Calculations on ZnGeSi2P4 (I-4) with MACE-MPA-0 (machine-learned potential) (remark: doubtful: it relaxed to a cell whose proportions differ from the given one's by over 8%) yield an energy of formation of -0.12 eV/atom.
Calculations on MnFeB$_{2}$ (P2$_{1}$/m) with DFT (PBE) (remark: doubtful: it includes the strain energy of another functional's geometry) yield an energy of formation of -0.42 eV/atom.
With DFT (PBE), we obtain for Lu$_{2}$Fe$_{17}$C$_{3}$ (R$\bar{3}$m) an energy of formation of -0.09 eV/atom.
With DFT (PBE), we obtain for Hf$_{4}$Ti$_{4}$Si$_{5}$ (Cmmm) an energy of formation of -0.29 eV/atom.
Calculations on Y$_{3}$FeAs$_{3}$ (Cmce) with DFT (PBE) yield an energy of formation of -1.13 eV/atom.
Calculations on MnZnPI (Cm) with DFT (PBE) yield an energy of formation of -0.15 eV/atom.
As measured, ZnS (F-43m) has a formation enthalpy of -205.98 kJ/mol, or -1.0674 eV/atom (298 K, more stable of two crystalline forms). Calculations on 4H-ZnS (P63mc) with DFT (PBEsol) yield an energy of formation of -0.82 eV/atom.
With MACE-MPA-0 (machine-learned potential), we obtain for Sr$_{2}$N (R$\bar{3}$m) (remark: doubtful: it includes the strain energy of another functional's geometry) an energy of formation of -0.59 eV/atom.
In experiments on HfO2 (phase not stated), the formation enthalpy is -266 kcal/mol (298 K). Calculations on anatase HfO$_{2}$ with DFT (r2SCAN) (remark: doubtful: it includes the strain energy of another functional's geometry) yield an energy of formation of -3.76 eV/atom.
In the lab, GaAs (F-43m) shows a formation enthalpy of -71 kJ/mol (298 K). Calculations on 2H-GaAs with DFT (PBEsol) yield an energy of formation of -0.30 eV/atom.
Calculations on LaNiSi (I4$_{1}$md) with MACE-MPA-0 (machine-learned potential) yield an energy of formation of -0.73 eV/atom.
With DFT (PBEsol), we obtain for MnSbSe2I (C2/m) (spins ferromagnetic) an energy of formation of -0.37 eV/atom.
With MACE-MPA-0 (machine-learned potential), we obtain for CoPd$_{3}$B$_{2}$ (Fmm2) an energy of formation of -0.03 eV/atom.
With PW91, we obtain for Ga$_{3}$Al$_{5}$As$_{8}$ (P3m1) (P3m1 order with 12% unlike pairs) (remark: doubtful: it includes the strain energy of another functional's geometry) an energy of formation of -0.46 eV/atom.
Calculations on Hg$_{2}$Zn$_{2}$V$_{2}$O$_{9}$ (P$\bar{3}$c1) with PBE+U yield an energy of formation of -1.59 eV/atom.
With PBE+U, we obtain for Ba$_{3}$LuV$_{4}$O$_{12}$ (R$\bar{3}$m) an energy of formation of -2.91 eV/atom.